Calculated properties

r2SCAN+SOC run on V₂MoAl in P4₂/mmc, tetragonal, W_Mo, with 25% tungsten finished: electronic DOS in a window of about ±0.4 eV centered on the Fermi energy = 1.093 states/eV per atom
DFT-LDA run on LaNiO₃ in R3̄c, rhombohedral, Rh_Ni, with 25% rhodium finished: electronic DOS in a window of about ±0.4 eV centered on the Fermi energy = 0.572 states/eV per atom, spin polarization near EF = -1.90 %, cell spin magnetic moment = 1.234 Bohr magnetons, maximum local spin moment = 0.313 Bohr magnetons
DFT (r2SCAN) run on La₂Ru₃CoGa₄ in P4̄m2, tetragonal finished: electronic DOS in a window of about ±0.4 eV centered on the Fermi energy = 0.666 states/eV per atom
r2SCAN-L run on TaCuZn₂ in P4mm, tetragonal, Hg_Zn (next to 4 Ta and 8 Zn), 1 of 16 replaced finished: electronic DOS in a window of about ±0.4 eV centered on the Fermi energy = 0.411 states/eV per atom
BLYP run on MnPd₄Pt in C2/m, monoclinic (remark: not the ground state) finished: electronic DOS in a window of about ±0.4 eV centered on the Fermi energy = 1.119 states/eV per atom, spin polarization near EF = 17.97 %, maximum local spin moment = 3.883 Bohr magnetons
hybrid DFT (HSE06) run on V2RhPt in Cmmm, neutral V vacancy, 32-atom cell finished: electronic DOS in a window of about ±0.4 eV centered on the Fermi energy = 0.669 states/eV per atom
rev-vdW-DF2 run on Ru₃Pt₅ in P4/mmm, tetragonal, Ag_Ru (site 2 of 2), with 16.7% silver finished: electronic DOS in a window of about ±0.4 eV centered on the Fermi energy = 1.296 states/eV per atom
DFT-LDA run on RuPt₂Al₄ in R3̄m, rhombohedral finished: electronic DOS in a window of about ±0.4 eV centered on the Fermi energy = 0.293 states/eV per atom
DFT (r2SCAN) run on ThCr2Si2-type BaRu2As2 in I4/mmm, neutral Ru-on-As antisite, 25-atom cell finished: electronic DOS in a window of about ±0.4 eV centered on the Fermi energy = 0.681 states/eV per atom
DFT (PBEsol) run on Ba2Mg3Si4 in P-1, Zr substituting for Ba (14-fold site), 1 in 8 finished: electronic DOS in a window of about ±0.4 eV centered on the Fermi energy = 0.365 states/eV per atom
LDA (VWN) run on MnPd₆In in P4/mmm, tetragonal finished: electronic DOS in a window of about ±0.4 eV centered on the Fermi energy = 0.889 states/eV per atom, spin polarization near EF = 8.73 %, maximum local spin moment = 3.772 Bohr magnetons
optB86b-vdW run on MgRhCuSn in F4̄3m, cubic finished: electronic DOS in a window of about ±0.4 eV centered on the Fermi energy = 0.419 states/eV per atom
DFT (PBEsol) run on IrPtSi₄ in Fddd, orthorhombic, Ga_Si, 1 of 16 replaced finished: electronic DOS in a window of about ±0.4 eV centered on the Fermi energy = 0.251 states/eV per atom
hybrid DFT (HSE06) run on Ni3Sb2As2 in P21/c finished: electronic DOS in a window of about ±0.4 eV centered on the Fermi energy = 0.363 states/eV per atom
rev-vdW-DF2 run on AsS₂ in P3̄m1, trigonal finished: electronic DOS in a window of about ±0.4 eV centered on the Fermi energy = 0.460 states/eV per atom, G_VRH = 17.47 GPa, polycrystalline Young's modulus (Hill) = 46.03 GPa, second-order elastic constant C11 = 113.2 GPa, second-order elastic constant C12 = 54.57 GPa, second-order elastic constant C13 = 16.30 GPa
DFT-LDA run on AuCuIn4 in P4/mmm, neutral Au vacancy, 24-atom cell finished: electronic DOS in a window of about ±0.4 eV centered on the Fermi energy = 0.365 states/eV per atom
HISS run on Ru₃Rh₂CoAl₆ in Immm, orthorhombic, neutral v_Rh, simulation box of 24 atoms finished: electronic DOS in a window of about ±0.4 eV centered on the Fermi energy = 0.225 states/eV per atom
DFT (r2SCAN) run on W5Mo3 in Pmm2 finished: electronic DOS in a window of about ±0.4 eV centered on the Fermi energy = 0.482 states/eV per atom
rev-vdW-DF2 run on HfTe2 in P-3m1, neutral F interstitial, under -2.4% of biaxial strain in the (0001) plane, 27-atom cell finished: electronic DOS in a window of about ±0.4 eV centered on the Fermi energy = 0.301 states/eV per atom
DFT (PBEsol) run on ordered Ta₀.₂₅Nb₀.₇₅Co₂ in P3m1, trigonal finished: electronic DOS in a window of about ±0.4 eV centered on the Fermi energy = 1.448 states/eV per atom, spin polarization near EF = -5.41 %, maximum local spin moment = 0.452 Bohr magnetons
mBEEF run on Au4In4Sn3Sb in P1, neutral Au vacancy (next to 5 In and 3 Sn), 36-atom cell finished: electronic DOS in a window of about ±0.4 eV centered on the Fermi energy = 0.379 states/eV per atom
DFT (r2SCAN) run on Hf₂InN in R3̄m, rhombohedral finished: electronic DOS in a window of about ±0.4 eV centered on the Fermi energy = 0.365 states/eV per atom
BEEF-vdW run on Cd₄SnS₅ in I4/mmm, tetragonal finished: electronic DOS in a window of about ±0.4 eV centered on the Fermi energy = 0.103 states/eV per atom
DFT (PBEsol) run on V3Mo3B4 in C2 finished: electronic DOS in a window of about ±0.4 eV centered on the Fermi energy = 0.459 states/eV per atom
r2SCAN+rVV10 run on Ta₃CrSe₈ in P6̄m2, hexagonal (remark: not the ground state) finished: electronic DOS in a window of about ±0.4 eV centered on the Fermi energy = 0.422 states/eV per atom, spin polarization near EF = 16.45 %, maximum local spin moment = 2.831 Bohr magnetons
hybrid DFT (HSE06) run on Mg₂Ga₅ in I4/mmm, tetragonal, neutral Ga_Mg, simulation box of 28 atoms (remark: doubtful) finished: electronic DOS in a window of about ±0.4 eV centered on the Fermi energy = 0.222 states/eV per atom
DFT (r2SCAN) run on Mg₂NiAu₄ in I4/mmm, tetragonal, Fe_Ni, 1 of 4 replaced finished: electronic DOS in a window of about ±0.4 eV centered on the Fermi energy = 0.308 states/eV per atom, spin polarization near EF = 0.10 %, cell spin magnetic moment = 2.514 Bohr magnetons, maximum local spin moment = 2.881 Bohr magnetons
hybrid DFT (HSE06) run on ZrVGe in I4/mmm, tetragonal, Ti_V, 1 of 10 replaced finished: electronic DOS in a window of about ±0.4 eV centered on the Fermi energy = 0.432 states/eV per atom
r2SCAN+rVV10 run on NbMo2Se2Te4 in P3m1, Sb substituting for Te (site 3 of 4), 1 in 16 (remark: doubtful: the cells may differ in a second way, such as a distortion that only some of them made, so their differences needn't come from the stated change) finished: electronic DOS in a window of about ±0.4 eV centered on the Fermi energy = 0.528 states/eV per atom
DFT (r2SCAN) run on YRu₂Ge₂ in I4/mmm, tetragonal, Si_Ge, 1 of 10 replaced finished: electronic DOS in a window of about ±0.4 eV centered on the Fermi energy = 0.482 states/eV per atom
WC run on Ni₂Ge in P6₃/mmc, hexagonal finished: electronic DOS in a window of about ±0.4 eV centered on the Fermi energy = 0.570 states/eV per atom
hybrid DFT (HSE06) run on V₃Mo₃Al in P1̄, triclinic finished: electronic DOS in a window of about ±0.4 eV centered on the Fermi energy = 0.572 states/eV per atom